Simulation summary

## Ag₃Mn(IO₃)₆ (space group P1̄, No. 2)
r2SCAN meta-GGA results
VB effective density of states at 300 K: 5.2e+20 cm^-3
valence-band separation E_v1 − E_v2 within the VBM spin channel: 0.06 eV
ΔE to VB top of opposite spin: 0.12 eV

## ScCoSi₂ (space group Pnma, No. 62)
r2SCAN meta-GGA results
average Bader volume of Sc: 10.1 Å³
average Bader volume of Co: 13.7 Å³
average Bader volume of Si: 15.8 Å³

## BaPd₄BiP₂ (space group P4/mmm, No. 123)
r2SCAN meta-GGA results
intensity reflection coefficient at 450 nm: 42 %
intensity reflection coefficient at 550 nm: 51 %
intensity reflection coefficient at 633 nm: 63 %
intensity reflection coefficient at 650 nm: 64 %

## KNaMnO₂ (space group Cccm, No. 66)
r²SCAN+U results
hole effective mass along c: 9.5 m_0
m*_h,a: 15 m_0